DFT results

1. NH3 on NH-precovered Mo(321) (14.4 NH/nm²), simulation cell of 1.11 nm² in the surface plane: rev-vdW-DF2 (remark: the search may have missed a lower arrangement of the layer) net Bader charge on the adsorbate 0.05 e, work function change on adsorption -0.54 eV, highest harmonic wavenumber of the adsorbate 3435 cm-1
2. COOH on CO-precovered Rh(211) (9.4 CO/nm²), simulation cell of 1.07 nm² in the surface plane: rev-vdW-DF2 (remark: the layer rearranges into a higher form than its reference, and a lower one may exist) net Bader charge on the adsorbate -0.12 e, work function change on adsorption -0.09 eV, highest harmonic wavenumber of the adsorbate 3223 cm-1